Simulation summary

Rh9Ir2Pt (P4/mmm, tetragonal) by DFT-r2SCAN -> average Bader charge of Rh 0.07 e, average Bader charge of Ir -0.16 e, average Bader charge of Pt -0.34 e
Y2Rh3Ir2B4 (Fmmm) by DFT-r2SCAN -> R at λ = 450 nm 42 %, R at λ = 550 nm 52 %, R at λ = 633 nm 54 %, R at λ = 650 nm 55 %